Simulation summary

1. monoclinic PdPtS₂Te₂ (#6), +1.6% (001) biaxial strain: r2SCAN+D3(BJ) cell volume per atom 20.9 Å3/atom